First-principles data

Cu(111) (clean) vs. a-SiO$_{2}$ (4.1 OH nm⁻²), initial uptake of tetrakis(dimethylamido)molybdenum with no inhibitor, partial pressure of the precursor: 10 Pa; transition-state theory on r2SCAN+rVV10 (no better than guessing on published processes) (remark: this method missed its lab check on sticking probabilities; first steps on ideal surfaces, not a film's selectivity; one patch of a glass that a learned potential made; the slab has a lower form; this approach missed its lab check on selectivity; uptake on Cu(111) may be too high; uptake on SiO2 may be too high); log10 of the uptake rate ratio of Cu(111) to SiO$_{2}$ at 150 °C: 0.0; log10 of the uptake rate ratio of Cu(111) to SiO$_{2}$ at 250 °C: 0.0; log10 of the uptake rate ratio of Cu(111) to SiO$_{2}$ at 350 °C: 0.0